According to r2SCAN, tetragonal LaIrSi3 (I4mm, No. 107) (remark: doubtful: it includes the strain energy of another functional's geometry) has an E_f of -0.9 eV per atom. At the PBE+U level, tetragonal Mg17Gd2Tc4 (I-42m, No. 121) shows an E_f of 0.1 eV per atom. According to r2SCAN, tetragonal Sr3HfSn2O9 (P4/mmm, No. 123) has an E_f of -2.9 eV per atom. According to PBE, monoclinic ZrTaNbSi6 (P2, No. 3) has an E_f of -0.5 eV per atom. At the SevenNet-0 (machine-learned potential) level, K6O2BrI (P4/mmm) shows an E_f of -1.4 eV per atom. According to PBEsol, Lu4S5O (Cm) (remark: doubtful: it includes the strain energy of another functional's geometry) has an E_f of -2.3 eV per atom. According to PBE+D3(BJ), hexagonal InGaSe2 (P-6m2, No. 187) has an E_f of -0.5 eV per atom. At the SevenNet-l3i5 (machine-learned potential) level, monoclinic Y4AlGaN6 (Cm, No. 8) shows an E_f of -1.3 eV per atom. At the PBE level, tetragonal Dy9Ni2As4 (P4/mbm, No. 127) shows an E_f of -0.9 eV per atom. According to PET-OMat-S (machine-learned potential), tetragonal MnPtCo2 (P4mm, No. 99) has an E_f of -0.1 eV per atom. At the MACE-MPA-0 (machine-learned potential) level, CdZn3Te4 (R3m) shows an E_f of -0.5 eV per atom. According to r2SCAN, rhombohedral Li2NbTaO6 (R3, No. 146) (remark: doubtful: it includes the strain energy of another functional's geometry) has an E_f of -2.8 eV per atom. According to SCAN, tetragonal BaCaTi2O6 (P4mm, No. 99) (remark: doubtful: it includes the strain energy of another functional's geometry) has an E_f of -3.4 eV per atom. According to LDA, trigonal Sr3In3Si2TaO14 (P321, No. 150) (remark: doubtful: it includes the strain energy of another functional's geometry) has an E_f of -2.9 eV per atom. According to LDA, tetragonal Al2Rh (P4/mmm, No. 123) (remark: doubtful: it includes the strain energy of another functional's geometry) has an E_f of -0.7 eV per atom. According to r2SCAN, BiSbTe3 (Cm) (remark: doubtful: it includes the strain energy of another functional's geometry) has an E_f of -0.1 eV per atom. According to LDA, RhAg4 (I4/m) has an E_f of 0.2 eV per atom. According to PBE, Ga3N2Sb (P3m1) (remark: doubtful: it includes the strain energy of another functional's geometry) has an E_f of -0.1 eV per atom. At the AM05 level, tetragonal La2NiLiSb4 (P-4m2, No. 115) (remark: doubtful: it includes the strain energy of another functional's geometry) shows an E_f of -0.8 eV per atom. According to PBEsol, orthorhombic tritungsten carbide (Pnma, No. 62) has an E_f of 0.1 eV per atom. At the PBEsol level, rhombohedral ScAlBi2 (R3m, No. 160) (remark: doubtful: it includes the strain energy of another functional's geometry) shows an E_f of 0.0 eV per atom. According to PBE, orthorhombic Ho4Ni3Ge12 (Pmm2, No. 25) has an E_f of -0.5 eV per atom. According to optB86b-vdW, SnI2 (R-3m) (remark: doubtful: it includes the strain energy of another functional's geometry) has an E_f of -0.9 eV per atom. Experiment gives SnI2 (C2/m) a formation enthalpy of -0.497 eV/atom (298 K). According to LDA, In7AlN8 (Cm) (remark: doubtful: it includes the strain energy of another functional's geometry) has an E_f of -0.4 eV per atom.